Simulation summary

Compound; Case; Functional; Remark; Removal energy (at the easiest site found, with any ligands taken from the surface) [eV]
TiN(100) slab, initially bare, with H surface coverage of 2.8 atoms per square nanometre; removal of one surface atom as TiH(g), 0.71 nm² cell; rev-vdW-DF2//r2SCAN+rVV10; "not checked against measurements; an upper bound"; 8.32
initially bare Si0.5Ge0.5(100), with buckled dimers (p(2×2)), after adsorbing 13.1 Br per nm²; removal of one surface atom as SiBr3(g), 1.23 nm² cell; HSE06//r2SCAN+rVV10; "not checked against measurements; a rebuilt layer, which a real surface needn't reach; an upper bound; one random arrangement of the alloy"; 1.95
rearranged form of amorphous Si3N4 with F and NH, after replacing 0.9 N per nm² by 3 F each; removal of one surface atom as SiF4(g), 1.16 nm² cell; r2SCAN+rVV10; "not checked against measurements; an upper bound; one patch of a glass that a learned potential made"; 5.79
AlN(10-10), with one F on each top Al and one H on each top N, after adsorbing 8.6 HF per nm²; removal of one surface atom as NH3(g), 0.93 nm² cell; HSE06//r2SCAN+rVV10; "not checked against measurements; a rebuilt layer, which a real surface needn't reach; an upper bound"; 1.54
surface formed by adsorbing H atoms on bare bixbyite In2O3(111) at an areal density of 4.5 nm⁻²; removal of one surface atom as H2O(g), 1.78 nm² cell; rev-vdW-DF2//r2SCAN+rVV10; "not checked against measurements; a rebuilt layer, which a real surface needn't reach; an upper bound; electrons probably enter the slab's conduction band, so it's sensitive to the cell and method"; 1.07
initially bare amorphous HfO2, after adsorbing 5.0 HCl per nm²; removal of one surface atom as H2O(g), 1.20 nm² cell; rev-vdW-DF2//r2SCAN+rVV10; "not checked against measurements; a rebuilt layer, which a real surface needn't reach; an upper bound; one patch of a glass that a learned potential made"; 1.51
NiAl(110) slab, initially bare, with Br surface coverage of 1.1 atoms per square nanometre; removal of one surface atom as Ni(g), 0.92 nm² cell; rev-vdW-DF2//r2SCAN+rVV10; "not checked against measurements; an upper bound"; 5.54
RuAl(110) slab, initially bare, with O surface coverage of 8.0 atoms per square nanometre; removal of one surface atom as Ru(g), 1.00 nm² cell; r2SCAN+rVV10; "not checked against measurements; a rebuilt layer, which a real surface needn't reach; an upper bound; r2SCAN+rVV10's magnetism here may be an artefact"; 7.45
initially bare Ru(0001), after adsorbing 5.3 Cl per nm²; removal of one surface atom as Ru(g), 0.76 nm² cell; RPBE//r2SCAN+rVV10; "not checked against measurements; an upper bound"; 7.12
initially bare amorphous InGaZnO4, after adsorbing 12.0 HCl per nm²; removal of one surface atom as GaCl3(g), 1.16 nm² cell; HSE06//r2SCAN+rVV10; "not checked against measurements; a rebuilt layer, which a real surface needn't reach; an upper bound; one patch of a glass that a learned potential made"; 2.83
O-covered Ge(100) at 0.8 O atoms/nm², starting from the clean p(2×2) buckled-dimer surface; removal of one surface atom as Ge(g), 1.28 nm² cell; RPBE//r2SCAN+rVV10; "not checked against measurements; a rebuilt layer, which a real surface needn't reach; an upper bound"; 3.38
initially bare amorphous Al2O3, after adsorbing 9.9 HF per nm²; removal of one surface atom as H2O(g), 1.11 nm² cell; RPBE//r2SCAN+rVV10; "not checked against measurements; a rebuilt layer, which a real surface needn't reach; an upper bound; one patch of a glass that a learned potential made; the slab may be too thin"; 0.27
O-precovered Mo(110) (θ_O = 0.5 ML, 2×1, threefold hollows) after F adsorption to a coverage of 3.6 nm⁻²; removal of one surface atom as Mo(g), 1.12 nm² cell; r2SCAN+rVV10; "not checked against measurements; an upper bound"; 7.72
F-covered diamond(100) at 7.9 F atoms/nm², starting from the clean (2×1) symmetric-dimer surface; removal of one surface atom as CF2(g), 1.01 nm² cell; r2SCAN+rVV10; "not checked against measurements; an upper bound; r2SCAN+rVV10's magnetism here may be an artefact"; 8.27
silicon (111) surface, fully hydrogen-terminated with one H per top Si atom, after adsorbing 3.5 HF per nm²; removal of one surface atom as SiF3(g), 1.15 nm² cell; r2SCAN+rVV10; "not checked against measurements; a rebuilt layer, which a real surface needn't reach; an upper bound"; 3.28
F-substituted α-quartz SiO2(0001) (2.8 O nm⁻² removed from the clean siloxane surface, 2 F added per O removed); removal of one surface atom as SiF4(g), 1.44 nm² cell; RPBE//r2SCAN+rVV10; "not checked against measurements; a rebuilt layer, which a real surface needn't reach; an upper bound"; 0.75
W(110) slab, initially bare, with H surface coverage of 7.1 atoms per square nanometre; removal of one surface atom as W(g), 0.85 nm² cell; rev-vdW-DF2//r2SCAN+rVV10; "not checked against measurements; an upper bound"; 10.18
rearranged form of bare β-Ga2O3(010), after adsorbing 2.9 HF per nm²; removal of one surface atom as GaF3(g), 1.37 nm² cell; HSE06//r2SCAN+rVV10; "not checked against measurements; a rebuilt layer, which a real surface needn't reach; an upper bound"; 4.65
hydroxylated wurtzite ZnO(0001), with 5.6 bridging OH per nm², after adsorbing 5.5 HF per nm²; removal of one surface atom as H2O(g), 1.08 nm² cell; RPBE//r2SCAN+rVV10; "not checked against measurements; a rebuilt layer, which a real surface needn't reach; an upper bound; the polar slab has an unscreened field"; 0.90
Al(111) slab, initially bare, with Cl surface coverage of 10.9 atoms per square nanometre; removal of one surface atom as AlCl2(g), 0.83 nm² cell; r2SCAN+rVV10; "not checked against measurements; a rebuilt layer, which a real surface needn't reach; an upper bound"; 2.49
Ir(111) slab, initially bare, with I surface coverage of 3.9 atoms per square nanometre; removal of one surface atom as IrI3(g), 0.76 nm² cell; rev-vdW-DF2//r2SCAN+rVV10; "not checked against measurements; an upper bound"; 9.23
4H-SiC(0001), with one H on each top Si atom, after adsorbing 2.0 O per nm²; removal of one surface atom as Si(g), 0.98 nm² cell; r2SCAN+rVV10; "not checked against measurements; a rebuilt layer, which a real surface needn't reach; an upper bound; on the hexagonally stacked one of this polytype's two terraces"; 11.68
rearranged hydroxyl-terminated (OH) hexagonal La2O3(0001) slab in which F atoms replace 10.0 OH groups per nm²; removal of one surface atom as LaF3(g), 1.20 nm² cell; r2SCAN+rVV10; "not checked against measurements; a rebuilt layer, which a real surface needn't reach; an upper bound"; 6.37
Au(100) slab, initially bare, with Br surface coverage of 8.9 atoms per square nanometre; removal of one surface atom as AuBr2(g), 1.34 nm² cell; rev-vdW-DF2//r2SCAN+rVV10; "not checked against measurements; a rebuilt layer, which a real surface needn't reach; an upper bound"; 1.64